1. Fe3NiB2 (iron nickel boride) (space group Fmm2), (110) surface, film 7.2 angstroms in thickness: GGA-PBEsol surface energy per unit area 2.9 J/m²
2. BN (space group P-6m2), ultrathin sheet, 2 monolayers: DFT-LDA (remark: doubtful) E_vac − E_CBM 1.8 eV; vs experimental value: BN (cubic, F-43m): electron affinity -0.3 eV